Simulation summary

Task: estimate the vdW-DF-cx result for Mn4VFeAl2 (P4/mmm) (remark: doubtful: it includes the strain energy of another functional's geometry).
Answer: Mn2FeAl–Mn2VAl mixing energy (Fm-3m endmembers as reference) -19.54 meV/atom